DFT-r2SCAN predicts that F on O's site in amorphous In-Zn oxide (In:Zn = 1:2) (remark: a learned potential made the glass; not checked against measurements) has an O vacancy filling energy standard deviation across sites (½F2 as the source, initial charge +2, final charge +1, Fermi energy at the CBM) of 0.79 eV. HISS predicts that fluorine substituting for oxygen in amorphous indium gallium oxide with In:Ga = 3:1 (remark: a learned potential made the glass; not checked against measurements) has an O vacancy filling energy standard deviation across sites (½F2 as the source, initial charge +2, final charge +1, Fermi energy at the CBM) of 0.54 eV.